## scandium hafnium tungsten nitride (Sc12Hf11WN24) in P-3m1, no. 164
r²SCAN results
energy above competing phases: 28 meV/atom
states at Fermi level: 0.19 per eV per atom

## Sr2BiI in I41/amd
r2SCAN+rVV10 results
bulk modulus: 26 GPa

## Ba4Cu5Ag in R3m
r²SCAN results
density: 5.38 g/cm³
energy above competing phases: 41 meV/atom
cohesive energy: 3.09 eV/atom
states at Fermi level: 0.54 per eV per atom

## calcium ruthenium nitride (Ca2RuN2) in I4/mmm, no. 139
HSE06 results
computed band gap: 0.00 eV